Calculated properties

- cubic manganese disulfide in No. 227, (0 0 1) surface plane, film thickness 9.3 Å: PBEsol workfunction 5.58 eV